Calculated properties

r2SCAN+rVV10 predicts that a free-standing (001) film of 6 cation layers cut from polar orthorhombic (Pca21) HfO2 (polar axis c, with 1 × (O replaced by N on the positive face and O replaced by F on the negative face) per 26 Å² cell) (remark: not checked against measurements) has a mean bond length of N bound to 4 cations (inside the film) of 2.13 Å and a mean Bader charge of N bound to 4 cations (inside the film) of -1.64 e.